Task: estimate the B3LYP-D4/C-PCM result for the transition state of the aqueous hydrolytic cleavage of Al-N in Al(OH)F(H2O)-NHAl(OH)2(H2O) (AlN model cluster) (3 further explicit waters, in pure water, hydrolysis; at this point: Al-N breaks).
Answer: distance between the central Al and the leaving N 2.886 angstrom and imaginary frequency magnitude 98 cm-1